{"formula": "NiCoGaO4", "sg": "P4122", "xc": "r2SCAN+U", "electron density of states mass [m_e]": 1.5, "effective density of conduction states at 300 K [per cm³]": 4.7e+19, "distance to the next conduction band of its spin [eV]": 0.00, "hole mass [m_e]": 4.0, "hole density of states mass [m_e]": 6.1, "effective density of valence states at 300 K [per cm³]": 3.8e+20}
{"formula": "MgScGaS4", "sg": "Pnma", "xc": "r2SCAN", "electron density of states mass [m_e]": 2.5, "effective density of conduction states at 300 K [per cm³]": 9.9e+19, "distance to the next conduction band [eV]": 0.00, "hole mass [m_e]": 1.1, "hole density of states mass [m_e]": 1.4, "effective density of valence states at 300 K [per cm³]": 4.2e+19}
{"formula": "monoclinic KScGeS₄", "sg": "P2₁/m", "xc": "r2SCAN+rVV10", "electron density of states mass [m_e]": 1.9, "effective density of conduction states at 300 K [per cm³]": 6.4e+19, "distance to the next conduction band [eV]": 0.29, "hole mass [m_e]": 1.2, "hole density of states mass [m_e]": 4.5, "effective density of valence states at 300 K [per cm³]": 2.4e+20}
{"formula": "monoclinic SrMnTaO₅", "sg": "C2/c", "xc": "r2SCAN+U", "electron density of states mass [m_e]": 8.4, "effective density of conduction states at 300 K [per cm³]": 6.1e+20, "distance to the next conduction band of its spin [eV]": 1.90, "hole mass [m_e]": 4.1, "hole density of states mass [m_e]": 5.7, "effective density of valence states at 300 K [per cm³]": 3.4e+20}
{"formula": "hexagonal Gd(BF₄)₃", "sg": "P6₃/m", "xc": "r2SCAN", "electron density of states mass [m_e]": 42, "effective density of conduction states at 300 K [per cm³]": 6.9e+21, "distance to the next conduction band of its spin [eV]": 0.00, "distance to the conduction bottom of the other spin [eV]": 3.01, "hole density of states mass [m_e]": 41, "effective density of valence states at 300 K [per cm³]": 6.5e+21}
{"formula": "orthorhombic (NH₄)₂VOF₄", "sg": "Pna2₁", "xc": "r2SCAN+U+rVV10", "electron density of states mass [m_e]": 8.9, "effective density of conduction states at 300 K [per cm³]": 6.6e+20, "distance to the next conduction band of its spin [eV]": 0.00, "distance to the conduction bottom of the other spin [eV]": 0.75, "hole density of states mass [m_e]": 33, "effective density of valence states at 300 K [per cm³]": 4.7e+21}
{"formula": "monoclinic Na₃Nd₂SmTe₆", "sg": "C2/m", "xc": "r2SCAN+rVV10", "electron density of states mass [m_e]": 1.1, "effective density of conduction states at 300 K [per cm³]": 3.1e+19, "distance to the next conduction band [eV]": 0.28, "hole mass [m_e]": 0.62, "hole density of states mass [m_e]": 1.1, "effective density of valence states at 300 K [per cm³]": 3.1e+19}
{"formula": "C4H4O5N", "sg": "P-1", "xc": "r2SCAN+rVV10", "electron density of states mass [m_e]": 9.7, "effective density of conduction states at 300 K [per cm³]": 7.6e+20, "distance to the next conduction band [eV]": 0.73, "hole mass [m_e]": 8.4, "hole density of states mass [m_e]": 13, "effective density of valence states at 300 K [per cm³]": 1.1e+21}
{"formula": "rhombohedral Cr₃RhS₆", "sg": "R3̄", "xc": "r2SCAN", "electron density of states mass [m_e]": 0.46, "effective density of conduction states at 300 K [per cm³]": 7.8e+18, "distance to the next conduction band of its spin [eV]": 0.00, "distance to the conduction bottom of the other spin [eV]": 0.10, "hole mass [m_e]": 1.2, "hole density of states mass [m_e]": 3.1}
{"formula": "monoclinic Tl₂Ac₂HfS₆", "sg": "C2/m", "xc": "r2SCAN+rVV10", "electron density of states mass [m_e]": 0.99, "effective density of conduction states at 300 K [per cm³]": 2.5e+19, "distance to the next conduction band [eV]": 0.36, "hole mass [m_e]": 0.58, "hole density of states mass [m_e]": 0.65, "effective density of valence states at 300 K [per cm³]": 1.3e+19}
{"formula": "orthorhombic FePO₄", "sg": "Pbca", "xc": "r2SCAN+U", "electron density of states mass [m_e]": 34, "effective density of conduction states at 300 K [per cm³]": 4.9e+21, "distance to the next conduction band of its spin [eV]": 0.00, "hole mass [m_e]": 4.9, "hole density of states mass [m_e]": 3.9, "effective density of valence states at 300 K [per cm³]": 1.9e+20}
{"formula": "triclinic In(NH₃)₃Cl₃", "sg": "P1̄", "xc": "r2SCAN+rVV10", "electron density of states mass [m_e]": 0.50, "effective density of conduction states at 300 K [per cm³]": 8.9e+18, "distance to the next conduction band [eV]": 0.94, "hole mass [m_e]": 5.9, "hole density of states mass [m_e]": 8.9, "effective density of valence states at 300 K [per cm³]": 6.7e+20}